* bcc W(110)/melt-quenched TiN/bcc W(110) junction with a TiN thickness of about 10 Å, minimum-energy sample out of 3 small ones, bottom layer first, close-packed directions ∥: r²SCAN + Landauer transport (remark: this method missed its lab check on sharp joins of pure metals; a learned potential made the glass; the film is partly ordered) specific resistance 4.09 fΩ m², mean electron reflection probability 76.6 %, Landauer conductance per area 0.1872 ×10¹⁵ S/m²
* amorphous In-Ga-Zn oxide (In:Ga:Zn = 4:2:3), O atom (bonded to 2 In and 2 Zn; 3.62 Å from the defect) at interstitial H (charge -1; as a hydroxyl; nearest metals Zn at 2.4 Å, Zn at 2.6 Å, Ga at 2.7 Å, In at 2.8 Å and In at 2.8 Å): DFT-r2SCAN (remark: not checked against measurements; a learned potential made the glass; metals trap two of the electrons, and in HSE06 such forms are almost never as stable as charge +1; without the cell's charged background, about 0.2 eV higher per unit of positive charge; with the core hole its sign may differ) initial-state O 1s binding-energy shift (relative to its element's mean in the defect-free film) -0.07 eV, initial-state O 1s binding-energy shift (relative to the same atom without the defect) -0.01 eV
* H<sub>2</sub>S on the hydroxylated (-111) facet of monoclinic-phase ZrO<sub>2</sub> bearing 4.5 bridging OH nm⁻², coverage 0.75 per nm², reacted: split into SH (on Zr) and H (on O), 1 S-H bond opened: rev-vdW-DF2//r²SCAN+rVV10 (remark: not checked against measurements; other products may be lower) reactive adsorption energy from the gas (negative if exothermic) -1.04 eV
* gas-phase dissociative ionization e⁻ + WO(OMe) → WO⁺ + OCH3 + 2 e⁻: r²SCAN-D4//ωB97X-D3(BJ) (remark: not checked against measurements) thermochemical threshold energy at 0 K 12.30 eV
* Al3Sc [Pm-3m], Na on Sc's site: DFT-r2SCAN Bader charge of Na 0.76 e, magnetic moment of Na 0.0 μB, relaxation volume 4.2 Å³, shortest Na-Al distance 2.90 Å
* wurtzite CdSe [P63mc], Gd on Cd's site: DD-RSH-CAM (remark: this method missed its lab check) highest stable charge 1 e, lowest stable charge 0.00 e
* an isolated pair of neutral Sn and I atoms, lowest electronic state found, the interaction energy over the bare nuclei's repulsion: scalar-relativistic r²SCAN (remark: not checked against measurements) screening function (1.4 Å apart) 0.00217, screening function (1.5 Å apart) 0.00157, screening function (1.6 Å apart) 0.00112, screening function (1.8 Å apart) 0.000518, screening function (2 Å apart) 0.000161, screening function (2.2 Å apart) -4.36e-05
* gaseous Ni(dmap)2, name: bis(1-dimethylamino-2-propoxo)nickel: PBE0-D3(BJ)//ωB97X-D3(BJ) electronic energy of the triplet relative to the singlet 0.05 eV
* surface reaction SiCl<sub>3</sub>I* → SiCl<sub>3</sub>* + I* on the Si-terminated MnP-type RhSi(011) surface (axes b < a < c): rev-vdW-DF2 (remark: not checked against measurements) reaction energy (each species adsorbed separately) -1.38 eV
* indium gallium oxide (amorphous, 3 In per 1 Ga), In atom (neighbours O at 2.08, 2.09, 2.17, 2.17, 2.25 and 2.33 Å; nearest metal Ga at 3.38 Å; 4.96 Å from the defect) at an O vacancy (charge +1; the missing O was bonded to 2 In and 1 Ga; nearest metals Ga at 1.8 Å, In at 2.1 Å, In at 2.7 Å, In at 2.9 Å and In at 3.7 Å): DFT-r2SCAN (remark: not checked against measurements; a learned potential made the glass; this method's Ga and In couplings were 30 to 70% too small in two measured radicals; the isotropic part lacks core polarization; this form is never the stable one in HSE06) isotropic ¹¹⁵In hyperfine coupling 75.1 MHz, principal ¹¹⁵In hyperfine value (smallest in size) 72.0 MHz, principal ¹¹⁵In hyperfine value (middle in size) 73.1 MHz, principal ¹¹⁵In hyperfine value (largest in size) 80.1 MHz
* a-SiBCN containing 8 at.% H (Si<sub>28</sub>B<sub>24</sub>N<sub>54</sub>C<sub>8</sub>H<sub>10</sub> cell), one triplet O2 molecule: r²SCAN on r²SCAN+rVV10 geometries (remark: not checked against measurements; the glass is a bond-switching model; the search can miss sites where the gas takes an electron or reacts; for the intact gas, which may also react with the glass; may be too low, as a cell with no path isn't counted; in some cells counted from a lower form of the glass, or another electronic state may be lower, or the gas reacts beyond the saddle, or the gas is partly an ion, which semilocal DFT favours, or some of the gas's spin passes to the glass) barrier to diffusion (highest point of the easiest path through the glass, relative to the lowest site, median over 4 cells) 1.42 eV
* bare TiN(100), O atom (bonded to C and Si, and to Ti of the surface) of intact adsorbed SiMe3(OMe), coverage 0.86 per nm²: r²SCAN ΔSCF on r²SCAN+rVV10 geometries (remark: its lab check passed, but had no case like this; the hole is probably overscreened in this small cell) core-level O 1s binding energy (from the Fermi level, calibrated to one measured line) 534.13 eV